First-principles data

When a (001) slab of NdSbTe (P4/nmm, No. 129) (9.2 Å slab) is calculated with DFT-PBEsol, the mean nearest-neighbour distance is 3.130 Å, the film thickness measured between the outermost atomic centers is 6.841 Å and the minimum nearest-neighbour distance is 3.048 Å.
When the (110) surface of Y5Au4Al (P4/mmm) (7.5 Å film) is calculated with DFT-r2SCAN, the mean nearest-neighbour distance is 3.012 Å, the film thickness measured between the outermost atomic centers is 5.246 Å and the minimum nearest-neighbour distance is 2.895 Å.
When the (10-10) surface of Hf3Zr3GaBi2 (P-62m) (6.6 Å film) is calculated with DFT-r2SCAN, the mean nearest-neighbour distance is 2.805 Å, the film thickness measured between the outermost atomic centers is 4.734 Å and the minimum nearest-neighbour distance is 2.665 Å.
We ran DFT-r2SCAN on a (110) slab of OsP4Ru (P2/m, No. 10) (5.0 Å slab) and found that its mean nearest-neighbour distance is 2.263 Å, its film thickness measured between the outermost atomic centers is 2.963 Å and its minimum nearest-neighbour distance is 2.192 Å.
When a (010) slab of Ge4S2SeTe (P2_1/m, No. 11) (5.9 Å slab) is calculated with DFT-PBEsol, the mean nearest-neighbour distance is 2.433 Å, the film thickness measured between the outermost atomic centers is 4.196 Å and the minimum nearest-neighbour distance is 2.214 Å.
When a (100) slab of Ag2CuSn (Pmmn, No. 59) (4.6 Å slab) is calculated with DFT-r2SCAN, the mean nearest-neighbour distance is 2.780 Å, the film thickness measured between the outermost atomic centers is 2.676 Å and the minimum nearest-neighbour distance is 2.770 Å.
When a (010) slab of Al5Co2Rh2Ru (Cm, No. 8) (6.2 Å slab) is calculated with DFT-r2SCAN, the mean nearest-neighbour distance is 2.477 Å, the film thickness measured between the outermost atomic centers is 4.226 Å and the minimum nearest-neighbour distance is 2.399 Å.
When the (110) surface of HfIrSn (F-43m) (11.1 Å film) is calculated with DFT-r2SCAN, the mean nearest-neighbour distance is 2.658 Å, the film thickness measured between the outermost atomic centers is 9.113 Å and the minimum nearest-neighbour distance is 2.590 Å.
When the (11-20) surface of RbWCl6 (R-3m) (14.2 Å film) is calculated with DFT-r2SCAN, the mean nearest-neighbour distance is 2.468 Å, the film thickness measured between the outermost atomic centers is 12.92 Å and the minimum nearest-neighbour distance is 2.314 Å.
When a (110) slab of Co5Hf4Zr (P4/mmm, No. 123) (6.6 Å slab) is calculated with DFT-PBEsol, the mean nearest-neighbour distance is 2.609 Å, the film thickness measured between the outermost atomic centers is 4.561 Å and the minimum nearest-neighbour distance is 2.511 Å.
We ran DFT-PBEsol on a (110) slab of Mn4Ti5W (P4/mmm, No. 123) (6.3 Å slab) and found that its mean nearest-neighbour distance is 2.520 Å, its film thickness measured between the outermost atomic centers is 4.336 Å and its minimum nearest-neighbour distance is 2.447 Å.
We ran DFT-r2SCAN on the (0001) surface of Fe3As (P63/mmc) (4.2 Å film) and found that its mean nearest-neighbour distance is 2.483 Å, its film thickness measured between the outermost atomic centers is 2.625 Å and its minimum nearest-neighbour distance is 2.432 Å.
When the (11-20) surface of BaNiSn2 (R-3m) (6.5 Å film) is calculated with DFT-r2SCAN, the mean nearest-neighbour distance is 2.816 Å, the film thickness measured between the outermost atomic centers is 5.019 Å and the minimum nearest-neighbour distance is 2.546 Å.
We ran DFT-HSE06 on the (11-20) surface of InAl3As4 (P3m1) (6.1 Å film) and found that its mean nearest-neighbour distance is 2.455 Å, its film thickness measured between the outermost atomic centers is 4.798 Å and its minimum nearest-neighbour distance is 2.403 Å.
We ran DFT-r2SCAN on a (110) slab of Ba8Ca (I4/mmm, No. 139) (9.0 Å slab) and found that its mean nearest-neighbour distance is 4.304 Å, its film thickness measured between the outermost atomic centers is 6.104 Å and its minimum nearest-neighbour distance is 4.277 Å.
When a (11-20) slab of potassium hexafluoroplatinate(V) (R-3m, No. 166) (3.8 Å slab) is calculated with DFT-r2SCAN, the mean nearest-neighbour distance is 1.997 Å, the film thickness measured between the outermost atomic centers is 2.616 Å and the minimum nearest-neighbour distance is 1.894 Å.